GGA-PBE run on rock-salt InN (Fm-3m), started as rocksalt finished: electronic density of states near the Fermi level (within about 0.4 eV) = 0.037 states/eV per atom, energy difference ΔE with respect to the zincblende phase = 208.5 meV per atom
GGA-PBEsol run on tin titanium nitride (SnTiN2) (R-3m) finished: a-axis lattice constant = 3.089 Å, cell parameter along the c axis = 17.50 Å, density = 6.705 g/cc, mean nearest-neighbor separation = 2.209 Å
GGA-PBEsol run on PCoO3 (P4mm), at 5 GPa finished: volume = 9.6 Å^3/atom
r²SCAN run on ZrV3N4 (Pm-3m), on the lattice of Hf3ZrN4 finished: magnetization M = 0.80 Bohr magnetons per atom
GGA-PBEsol run on lithium tantalum selenide (Li2TaSe2) (P-4m2) (remark: without LO-TO splitting) finished: ω_max(Γ) = 504 cm-1
GGA-PBEsol run on tungsten oxide (WO3) (P4/nmm), -1% (001) biaxial strain (remark: without LO-TO splitting) finished: ω_max(Γ) = 1071 cm-1
GGA-PBEsol run on intermetallic Y3Hf3CoHg2 (Amm2), uniaxial strain ∥ [010]: -0.8% finished: calculated energy band gap = 0.00 eV
GLLB-SC run on GaAgSeS (I212121), -3% (001) biaxial strain, out-of-plane dimension fixed finished: hole conductivity effective mass (directional harmonic mean) = 0.463 m0